Calculated properties

monoclinic Cu2SiSe3 (space group Cc, No. 9), (010) facet, top layer CuSiSe2, then CuSe
functional: DFT-r2SCAN
outward relaxation of surface Cu atoms relative to the slab center: -0.56 Å
outward relaxation of surface Si atoms relative to the slab center: -0.66 Å

orthorhombic CaAgPO4 (space group Cmcm, No. 63), (001) facet, top layer a half layer of Ca, then O
functional: DFT-r2SCAN
surface energy γ: 0.8 J m-2

orthorhombic KGeON (space group Pca21, No. 29), (010) facet, top layer K, then O, from the bulk band edges
functional: DFT-HSE06
CBM depth below vacuum: -0.6 eV

monoclinic HfO2 (space group P21/c), P on O's site, site 4e at 0.43 0.17 0.66, in the growth that favours it most
functional: r2SCAN with HSE06 band edges
remark: further charges may be stable
E_f(q = +3, EF = E_VBM): -4.63 eV
E_f(q = +2, EF = E_VBM): -1.63 eV
E_f(q = +1, EF = E_VBM): 0.86 eV
E_f(q = 0, EF = E_VBM): 4.36 eV
E_f(q = -1, EF = E_VBM): 7.58 eV

Y2FeCrO6 (space group P21/c), (010) surface, ending in 2 O over Y, from the bulk band edges
functional: DFT-HSE06
ionization potential: 6.4 eV

half-Heusler titanium nickel stannide (space group F-43m, No. 216), (100) facet, top layer a half layer of Ni, then TiSn, from the bulk band edges
functional: DFT-r2SCAN
CBM depth below vacuum: 3.9 eV

aluminium arsenide (AlAs), diffusion of interstitial N, zinc-blende, 1- charge state
functional: DFT-HSE06
migration energy for three-dimensional diffusion: 1.70 eV

tetragonal Cu2GaAlSe4 (space group I-42m, No. 121), (001) facet, top layer a half layer of Cu, then 2 Se, from the bulk band edges
functional: DFT-HSE06
CBM depth below vacuum: 3.8 eV

orthorhombic NaTa3O8 (space group Ibam, No. 72), Mn dopant on a Ta site (MnTa), 8j site at (0.24, 0.26, 0)
functional: DFT-HSE06
(2−/3−) triple acceptor level above the valence band: 3.34 eV
(2−/3−) triple acceptor level below the conduction band: 0.90 eV

monoclinic Sr2CdWO6 (space group P21/c, No. 14), (001) facet, top layer O, then 2 Sr, from the bulk band edges
functional: DFT-r2SCAN
CBM depth below vacuum: 0.9 eV

diamond cubic Si (space group Fd-3m), B on Si's site next to interstitial Fe
functional: DFT-HSE06
E_bind for Fermi level at the valence band maximum (isolated defects minus complex): 0.73 eV
E_bind for Fermi level in the middle of the gap (isolated defects minus complex): 0.66 eV
E_bind for Fermi level at the conduction band minimum (isolated defects minus complex): 0.25 eV
E_bind for neutral pair from neutral constituents (isolated defects minus complex): 1.39 eV

Tl2SiS3 (space group P-1), interstitial H, in the growth that favours it most
functional: r2SCAN+rVV10 with HSE06 band edges
ΔHf (EF = E_VBM + Eg/2): 1.37 eV